Calculated properties

When the bond scission of adsorbed CH₃CH that gives CH₂CH* and H* on molybdenum (321) is calculated with harmonic transition-state theory on optB88-vdW//rev-vdW-DF2 (remark: the same calculation in rev-vdW-DF2 missed its lab check on barriers), the log10 of the forward rate constant in s⁻¹ (200 °C) is 12.2, the log10 of the forward rate constant in s⁻¹ (300 °C) is 12.4, the log10 of the forward rate constant in s⁻¹ (400 °C) is 12.5 and the log10 of the backward rate constant in s⁻¹ (300 °C, per site at unit coverages) is 5.0.